First-principles data

DFT-PBEsol gives NaAlSe<sub>2</sub> [#164] a hole effective mass (harmonic mean over directions) of 0.525 m0, a modulus of rigidity (Hill average) of 30.82 GPa, an E<sub>VRH</sub> of 76.90 GPa, an elastic tensor component C<sub>11</sub> of 111.5 GPa and an elastic tensor component C<sub>12</sub> of 36.69 GPa. DFT-r2SCAN gives AuAgF<sub>6</sub> [#148] (remark: doubtful: two programs disagree under PBEsol) a hole effective mass (harmonic mean over directions) of 0.528 m0. optB86b-vdW gives MgZnPt2O6 [R3] a hole effective mass (harmonic mean over directions) of 1.897 m0. DFT (LDA) predicts that Sn2Pb2S2TeSe [Pm] has a hole effective mass (harmonic mean over directions) of 0.264 m0, a modulus of rigidity (Hill average) of 20.61 GPa, an E<sub>VRH</sub> of 51.95 GPa and a Poisson's ratio ν<sub>H</sub> in the Hill approximation of 0.260. DFT-r2SCAN gives LiCuS [F-43m] a hole effective mass (harmonic mean over directions) of 0.542 m0. PBEsol+D3(BJ) gives In4Al2PAs5 [P3m1] a hole effective mass (harmonic mean over directions) of 0.120 m0. r²SCAN+D3(BJ)-ATM predicts that Cs<sub>6</sub>OPo<sub>2</sub> [#164] (remark: doubtful) has a hole effective mass (harmonic mean over directions) of 1.221 m0. r²SCAN+D3(BJ) predicts that HfZr3I8 [R3m] has a hole effective mass (harmonic mean over directions) of 0.539 m0. DFT-HSE06 gives AuLiCuPSe<sub>4</sub> [#82] a hole effective mass (harmonic mean over directions) of 0.843 m0. r²SCAN+D4 predicts that ordered InBr<sub>2.5</sub>Cl<sub>0.5</sub> [#1] (remark: doubtful) has a hole effective mass (harmonic mean over directions) of 1.695 m0. AK13 predicts that Na2In2Se3Te [C2] has a hole effective mass (harmonic mean over directions) of 1.073 m0. DFT-r2SCAN gives KNaIn<sub>2</sub>I<sub>3</sub>Br [#6] a hole effective mass (harmonic mean over directions) of 0.870 m0, a maximum phonon frequency at Γ (simulation cell) of 137.3 cm⁻¹ and an energy of mixing ΔE<sub>mix</sub> (reference states: KNaIn<sub>2</sub>I<sub>4</sub> and KNaIn<sub>2</sub>Br<sub>4</sub>, both in space group P2/m) of 6.814 meV/atom. DFT-r2SCAN predicts that LiLuPtSn [#216] has a hole effective mass (harmonic mean over directions) of 0.221 m0. DFT-r2SCAN predicts that Rb<sub>2</sub>HgTe [#225] has a hole effective mass (harmonic mean over directions) of 0.749 m0. optB88-vdW predicts that GeSiS4 [I-4] (remark: doubtful: it relaxed to a cell whose proportions differ from the given one's by over 8%) has a hole effective mass (harmonic mean over directions) of 1.171 m0. DFT-PBEsol gives Ca<sub>2</sub>TeH<sub>2</sub> [#139] a hole effective mass (harmonic mean over directions) of 0.490 m0, a modulus of rigidity (Hill average) of 29.65 GPa, an E<sub>VRH</sub> of 73.22 GPa, an elastic tensor component C<sub>11</sub> of 114.4 GPa and an elastic tensor component C<sub>12</sub> of 15.47 GPa. mTASK predicts that CsRbGaInO<sub>4</sub> [#10] (remark: doubtful) has a hole effective mass (harmonic mean over directions) of 1.437 m0. DFT (LDA) predicts that Rb<sub>2</sub>AcYTe<sub>2</sub>S<sub>2</sub> [#10] has a hole effective mass (harmonic mean over directions) of 0.404 m0. HISS gives Li<sub>2</sub>HgSiTe<sub>4</sub> [#121] (remark: doubtful) a hole effective mass (harmonic mean over directions) of 0.387 m0. DFT (LDA) gives Na2HgSnSSe3 [Cm] (remark: doubtful) a hole effective mass (harmonic mean over directions) of 1.358 m0. SG4 gives GaAl<sub>5</sub>N<sub>5</sub>As [#146] a hole effective mass (harmonic mean over directions) of 0.690 m0. DFT (LDA) gives CaAgTeCl [R-3m] a hole effective mass (harmonic mean over directions) of 0.466 m0, a modulus of rigidity (Hill average) of 14.14 GPa, an E<sub>VRH</sub> of 39.25 GPa, an elastic tensor component C<sub>11</sub> of 77.49 GPa and an elastic tensor component C<sub>12</sub> of 52.41 GPa. AK13 gives CuPS<sub>4</sub> [#2] a hole effective mass (harmonic mean over directions) of 2.938 m0. DFT-HSE06 predicts that CdZnHg<sub>2</sub>Se<sub>3</sub>Te [#8] has a hole effective mass (harmonic mean over directions) of 0.140 m0 and an energy of mixing ΔE<sub>mix</sub> (reference states: CdZn<sub>3</sub>Se<sub>3</sub>Te and CdHg<sub>3</sub>Se<sub>3</sub>Te, both in space group Cm) of 7.106 meV/atom. revTPSS predicts that Mg<sub>4</sub>Cd<sub>2</sub>Te<sub>5</sub>Se [#1] has a hole effective mass (harmonic mean over directions) of 0.379 m0. DFT-PBEsol gives Na<sub>2</sub>SnGeI<sub>6</sub> [#146] a hole effective mass (harmonic mean over directions) of 0.212 m0, a modulus of rigidity (Hill average) of 7.36 GPa, an E<sub>VRH</sub> of 19.54 GPa, an elastic tensor component C<sub>11</sub> of 26.03 GPa and an elastic tensor component C<sub>12</sub> of 12.70 GPa. DFT-PBEsol gives TlSbCl6 [C2/m] a hole effective mass (harmonic mean over directions) of 1.553 m0, a modulus of rigidity (Hill average) of 3.12 GPa, an E<sub>VRH</sub> of 8.09 GPa, a Poisson's ratio ν<sub>H</sub> in the Hill approximation of 0.298 and an isotropic aggregate V<sub>P</sub> of 1.742 km/s. DFT-r2SCAN gives CdBeSe<sub>2</sub> [#122] a hole effective mass (harmonic mean over directions) of 0.414 m0, a modulus of rigidity (Hill average) of 29.63 GPa, an E<sub>VRH</sub> of 77.08 GPa, an elastic tensor component C<sub>11</sub> of 97.14 GPa and an elastic tensor component C<sub>12</sub> of 52.46 GPa. DFT-PBEsol predicts that InAl<sub>2</sub>P<sub>2</sub>As [#44] (remark: doubtful) has a hole effective mass (harmonic mean over directions) of 0.524 m0. DFT-PBEsol gives SrMg<sub>2</sub>P<sub>2</sub>O<sub>8</sub> [#147] (remark: doubtful) a hole effective mass (harmonic mean over directions) of 4.523 m0. rev-vdW-DF2 gives NaGaP<sub>2</sub>Se<sub>3</sub>S<sub>3</sub> [#1] a hole effective mass (harmonic mean over directions) of 1.165 m0. DFT (LDA) predicts that AgAuCuVTe<sub>4</sub> [#16] has a hole effective mass (harmonic mean over directions) of 0.345 m0.